| Compound | Symmetry | System | Functional | Remark | Result |
|---|---|---|---|---|---|
| Nb5N6 | P63/mcm | - | r2SCAN | - | average linear TEC at T = 1000 K 7.9 ppm/°C; average linear TEC at T = 1300 K 8.0 ppm/°C |
| orthorhombic Ru2Ge3 | - | at 300 K | r2SCAN | - | third-order force as a percentage of the second-order force for classical thermal displacements 14; four-phonon percentage of the total scattering rate of heat-carrying phonons 6; Wigner coherence term as a percentage of total κL 20 |
| orthorhombic ZrFe4Si2 | Pnnm | - | r2SCAN | - | r.m.s. amplitude of vibration of zirconium parallel to the a axis at 298 K 0.076 Å; root-mean-square displacement of zirconium atoms along b at 298 K 0.066 Å; √⟨u_c²⟩ of Zr at 298 K 0.076 Å; r.m.s. amplitude of vibration of iron parallel to the a axis at 298 K 0.069 Å; root-mean-square displacement of iron atoms along b at 298 K 0.070 Å; √⟨u_c²⟩ of Fe at 298 K 0.062 Å |
| monoclinic K2Sb4S7 | C2/c | - | r²SCAN+rVV10 | - | vib. free energy (50 K) 30 meV per atom; vib. free energy (100 K) 24 meV per atom; vib. free energy (200 K) 2 meV per atom; vib. free energy (298 K) -31 meV per atom; vib. free energy (600 K) -175 meV per atom; vib. free energy (1000 K) -425 meV per atom |
| tetragonal CdBeS2 | P-4m2 | positive charge carriers (holes) | r²SCAN + spin-orbit coupling | - | peak τ-scaled power factor σS²/τ at 300 K 10 ×10¹⁰ W/(m K² s); peak τ-scaled power factor σS²/τ at 600 K 28 ×10¹⁰ W/(m K² s); peak τ-scaled power factor σS²/τ at 900 K 53 ×10¹⁰ W/(m K² s) |
| monoclinic InVF4 | C2/c | - | r²SCAN+U | - | V–F nearest-neighbor distance 1.90 Å; In–F nearest-neighbor distance 2.47 Å |
| tetragonal Bi2OS2 | P4/nmm | - | r²SCAN+rVV10 | - | ∂Pa/∂T at constant strain at 300 K 4.0 MPa/K; thermal pressure coefficient along the b axis at 300 K 4.0 MPa/K; ∂Pc/∂T at constant strain at 300 K 2.3 MPa/K |
| orthorhombic V2O3F | Imma | at 300 K | r²SCAN+U | - | a-axis lattice thermal conductivity 23 W/mK; LTC along the b-axis 17 W/mK; phonon thermal conductivity parallel to c 8.6 W/mK |
| chalcopyrite MgSiP2 | - | - | r2SCAN | - | percentage lattice strain Δa/a at 1% volume dilatation 0.24; percentage change in lattice constant c for a volume change of 1% 0.53 |
| InAl2P3 | Cc | at 300 K | r2SCAN | - | phonon frequency below which 50% of the heat is carried 46 1/cm; phonon frequency below which 90% of the heat is carried 150 1/cm |
| orthorhombic HgSnS | Cmcm | - | r²SCAN + spin-orbit coupling | The undoped crystal's own electrons and holes change the coefficient by 10 μV/K or more up to 10²⁰ per cm³ at 300 K, up to 10²⁰ at 600 K and up to 10²⁰ at 900 K, and the second set's often at heavier doping and lower temperature too. Those values, of which some even have their sign reversed, hang on the overlap, and on giving electrons and holes the same relaxation time. r2SCAN can close a real gap. HSE06 gives these bands no gap | intrinsic thermopower at 300 K -15 μV K⁻¹; intrinsic thermopower at 600 K -15 μV K⁻¹; intrinsic thermopower at 900 K -12 μV K⁻¹ |
| Ba2TeS | P63/mmc | - | r²SCAN+rVV10 | - | √⟨u_c²⟩ of Ba at 298 K 0.105 Å; rms displacement of Ba perpendicular to c at 298 K 0.110 Å; √⟨u_c²⟩ of Te at 298 K 0.106 Å; rms displacement of Te perpendicular to c at 298 K 0.112 Å; √⟨u_c²⟩ of S at 298 K 0.111 Å; rms displacement of S perpendicular to c at 298 K 0.113 Å |